We ran r2SCAN on one extra Ag atom in porous carbon-doped silicon oxide (SiCOH) with two methyl groups for each three Si (charge state +1, averaged over the lowest-energy site in each cell) (remark: this method missed its lab check; the glass is a bond-switching model) and found that its nearest-neighbor distance of Ag is 2.25 angstrom.